DFT results

In2Ga2S3Se (P3m1), at 1.5 GPa
functional: LDA
volume: 22.7 Å³ per atom